Computed values

Within r2SCAN, cubic intermetallic RhCu7 [Fm-3m] is found to have an average volume per atom of 11.8 Å^3/atom.
In2BiTe [R-3m] was studied in r²SCAN+rVV10, where its absorptive part of the interband relative permittivity at 0.5 eV equals 31, its absorptive part of the interband relative permittivity at 0.75 eV equals 20, its absorptive part of the interband relative permittivity at 1 eV equals 12, its absorptive part of the interband relative permittivity at 1.25 eV equals 12, its absorptive part of the interband relative permittivity at 1.5 eV equals 21 and its absorptive part of the interband relative permittivity at 2 eV equals 37.